DFT-PBEsol gives tetragonal CoIn3Ni4 [P4/mmm, tetragonal] a magnetic moment of 0.26 Bohr magnetons per atom.